Computed values

| formula | symmetry | system | theory | remark | result |
|---|---|---|---|---|---|
| rhodium silicide | No. 62 | lithium impurity atoms dissolved, chemical potentials bounded by the elemental phases or spontaneous vacancy formation, competing compounds not considered | DFT-r2SCAN | this method missed its lab check | equilibrium activation energy of diffusion by Si vacancies, from its most stable site (Rh-rich) 1.92 eV; equilibrium activation energy of diffusion by Si vacancies, from its most stable site (Si-rich) 5.26 eV |
| TiSi2 | Cmcm | dissolved La, rich limits set by the pure elements or spontaneous vacancies, ignoring other compounds | DFT-r2SCAN | this method missed its lab check | equilibrium activation energy of diffusion by Si vacancies, from its most stable site (Ti-rich) -0.19 eV; equilibrium activation energy of diffusion by Si vacancies, from its most stable site (Si-rich) 2.63 eV |
| nickel monosilicide | No. 62 | beryllium impurity atoms dissolved, chemical potentials bounded by the elemental phases or spontaneous vacancy formation, competing compounds not considered | PBEsol on r2SCAN geometries | the same calculation in r2SCAN missed its lab check | equilibrium activation energy of diffusion by Si vacancies, from its most stable site (Ni-rich) 2.09 eV; equilibrium activation energy of diffusion by Si vacancies, from its most stable site (Si-rich) 3.27 eV |
| cobalt disilicide | No. 225 | zinc impurity atoms dissolved, chemical potentials bounded by the elemental phases or spontaneous vacancy formation, competing compounds not considered | PBEsol on r2SCAN geometries | the same calculation in r2SCAN missed its lab check; this route is in doubt | equilibrium activation energy of diffusion by Si vacancies, from its most stable site (Co-rich) 3.01 eV; equilibrium activation energy of diffusion by Si vacancies, from its most stable site (Si-rich) 4.80 eV |
| RuSi | Pm-3m | dissolved La, rich limits set by the pure elements or spontaneous vacancies, ignoring other compounds | DFT-r2SCAN | this method missed its lab check | equilibrium activation energy of diffusion by Si vacancies, from its most stable site (Ru-rich) 1.51 eV; equilibrium activation energy of diffusion by Si vacancies, from its most stable site (Si-rich) 1.78 eV |
| zirconium disilicide | No. 63 | beryllium impurity atoms dissolved, chemical potentials bounded by the elemental phases or spontaneous vacancy formation, competing compounds not considered | PBEsol on r2SCAN geometries | the same calculation in r2SCAN missed its lab check | equilibrium activation energy of diffusion by Si vacancies, from its most stable site (Zr-rich) 1.56 eV; equilibrium activation energy of diffusion by Si vacancies, from its most stable site (Si-rich) 2.70 eV |